crystal & system & functional & remark & result \\
\hline
rs-SrO (16-f.u. supercell, 4 Sr replaced with Be) & single SQS, zero stress, space group P1, pseudocubic axes with a ≤ b ≤ c & r²SCAN+rVV10 & not checked against measurements & lattice parameter along the a axis 4.978 Å; b 5.026 Å; lattice parameter c 5.109 Å; V per formula unit 31.69 Å3; max. cell-angle deviation from 90° 6.7 deg \\
PbTiO3 perovskite & (111) film, ε∥ = +2% (biaxial), Cm, pc axes a ≤ b ≤ c & r²SCAN+rVV10 & not checked against measurements & lattice parameter along the a axis 3.979 Å; b 3.979 Å; lattice parameter c 4.076 Å; V per formula unit 64.43 Å3; average M–X–M angle between connected octahedra 166.8 deg; max. cell-angle deviation from 90° 2.5 deg \\
wurtzite GaN with Mg on 12.5% of the cation sites and W on 4.17% of the cation sites & stress-free, one quasi-random Ga40Mg6W2N48 cell & hybrid DFT (HSE06) & not checked against measurements & cell parameter a 3.223 Å; lattice constant c 5.197 Å \\
zinc blende AlN with Mg on 37.5% of the cation sites and Mo on 12.5% of the cation sites & stress-free, one quasi-random Al24Mg18Mo6N48 cell & DFT (r2SCAN) & not checked against measurements & cell parameter a 4.545 Å \\
zinc blende Al0.67Sc0.33N with Mg on 4.17% of the cation sites and Si on 4.17% of the cation sites & stress-free, one quasi-random Al28Sc16Si2Mg2N48 cell & DFT (r2SCAN) & not checked against measurements & cell parameter a 4.541 Å \\
rock salt Al0.75Sc0.25N with C on 4.17% of the anion sites and O on 4.17% of the anion sites & 0 GPa, Al36Sc12C2N44O2 quasirandom supercell, single configuration & DFT (r2SCAN) & not checked against measurements & cell parameter a 4.185 Å \\
layered hexagonal AlN co-doped with 12.5 cat% Zn and 12.5 cat% Ge, held flat & 0 GPa, Al36Zn6Ge6N48 quasirandom supercell, single configuration & DFT (r2SCAN) & not checked against measurements & cell parameter a 3.305 Å; lattice constant c 4.267 Å \\